Q: What does r2SCAN ΔSCF give for a W atom (bonded to 1 O at 2.24 Å and 10 W at 2.65 to 3.28 Å; bonded to the added W; in the electrode's outer plane) at W on Al's site (2.4 Å into the amorphous Al2O3 from the electrode's outer plane) in a stack of W(110)/a-Al$_2$O$_3$/W(110) MIM structure with 6.2 added oxygen atoms per nm² (remark: atoms' shifts narrowly missed their lab check; one small model of the interface; the stack has a lower, rebuilt form; includes a wider rearrangement of the stack)?
A: The W 4f binding energy shift with respect to the same atom without the defect is -0.14 eV.